Q: What does DFT-LDA give for SrCd2As2 [P-3m1, trigonal] (keeping the SrCd2Sb2 lattice)?
A: The lowest q = 0 optical phonon frequency ν_opt (minus sign if imaginary) is 55.05 cm^-1.

Task: estimate the PET-OMAD-S (machine-learned potential) result for CaGaGeH [P3m1, trigonal] (biaxial ε∥ = -1%, (0001) plane).
Answer: lowest q = 0 optical phonon frequency ν_opt (minus sign if imaginary) 143.3 cm^-1